| crystal | symmetry | system | method | energy per atom referenced to the Cmc21 atomic arrangement [meV atom⁻¹] |
|---|---|---|---|---|
| AlTaO$_{4}$ | P1 | Cm-type order, 62% pairs of dissimilar atoms | SevenNet-l3i5 (machine-learned potential) | -66.38 |